* C16H32CoN6O14 (P-1): r2SCAN+rVV10 E_above_hull 154 meV per atom, atomization energy per atom 4.50 eV atom⁻¹, density 1.67 g/cc